grain-boundary O in fcc Au, S11 (113)[1-10] symmetric tilt boundary, solute concentration at the boundary of 1 atom/0.71 nm² by DFT (r2SCAN) (remark: not checked against measurements) => solute segregation energy at the fracture surface, lowest-energy site of both surfaces, relative to an interstitial site in bulk Au (negative means attraction to the surface) -1.19 eV